{"formula": "MgAg₂Al", "sg": "P4/mmm", "xc": "r²SCAN", "unscreened Drude plasma energy [eV]": 7.45, "minimum principal-axis bare plasma energy ħω_p,min [eV]": 7.11, "lowest plasmon energy [eV]": 9.05, "localised surface plasmon Q factor (−ε1/ε2) for 633 nm light": 0.42, "solar absorptance at zero transmittance [%]": 28, "visible light transmission (VLT) through a 10 nm film [%]": 16}
{"formula": "Ta2MoRh", "sg": "P4/mmm", "xc": "r²SCAN", "unscreened Drude plasma energy [eV]": 5.10, "minimum principal-axis bare plasma energy ħω_p,min [eV]": 4.99, "lowest plasmon energy [eV]": 15.62, "solar absorptance at zero transmittance [%]": 39, "visible light transmission (VLT) through a 10 nm film [%]": 12, "width of the hyperbolic region [eV]": 0.00}
{"formula": "CaMg₂Ge₂", "sg": "P4/nmm", "xc": "r²SCAN", "unscreened Drude plasma energy [eV]": 4.70, "minimum principal-axis bare plasma energy ħω_p,min [eV]": 0.84, "lowest plasmon energy [eV]": 1.65, "width of the transparency window above the plasmon [eV]": 0.00, "solar absorptance at zero transmittance [%]": 46, "visible light transmission (VLT) through a 10 nm film [%]": 26}
{"formula": "Sc₂Pd₃In₂", "sg": "R3̄m", "xc": "r²SCAN", "unscreened Drude plasma energy [eV]": 3.31, "minimum principal-axis bare plasma energy ħω_p,min [eV]": 2.84, "lowest plasmon energy [eV]": 10.84, "localised surface plasmon Q factor (−ε1/ε2) for 633 nm light": 0.16, "solar absorptance at zero transmittance [%]": 45, "visible light transmission (VLT) through a 10 nm film [%]": 28}
{"formula": "LaPd₂Zn", "sg": "Pnma", "xc": "r²SCAN", "unscreened Drude plasma energy [eV]": 3.39, "minimum principal-axis bare plasma energy ħω_p,min [eV]": 3.07, "lowest plasmon energy [eV]": 10.69, "solar absorptance at zero transmittance [%]": 44, "visible light transmission (VLT) through a 10 nm film [%]": 29, "width of the hyperbolic region [eV]": 0.00}
{"formula": "La₂Zn₇Ge", "sg": "P4̄m2", "xc": "r²SCAN", "unscreened Drude plasma energy [eV]": 4.45, "minimum principal-axis bare plasma energy ħω_p,min [eV]": 3.43, "lowest plasmon energy [eV]": 13.01, "localised surface plasmon Q factor (−ε1/ε2) for 633 nm light": 0.15, "solar absorptance at zero transmittance [%]": 38, "visible light transmission (VLT) through a 10 nm film [%]": 22}
{"formula": "La₂Ni₃RuGe₄", "sg": "P4̄m2", "xc": "r²SCAN", "unscreened Drude plasma energy [eV]": 3.57, "minimum principal-axis bare plasma energy ħω_p,min [eV]": 1.58, "lowest plasmon energy [eV]": 15.49, "solar absorptance at zero transmittance [%]": 45, "visible light transmission (VLT) through a 10 nm film [%]": 28, "width of the hyperbolic region [eV]": 0.00}
{"formula": "Ca₃PtIn₃Ge₂", "sg": "P6̄2m", "xc": "r²SCAN", "unscreened Drude plasma energy [eV]": 3.19, "minimum principal-axis bare plasma energy ħω_p,min [eV]": 3.11, "lowest plasmon energy [eV]": 12.80, "solar absorptance at zero transmittance [%]": 47, "visible light transmission (VLT) through a 10 nm film [%]": 18, "width of the hyperbolic region [eV]": 0.00}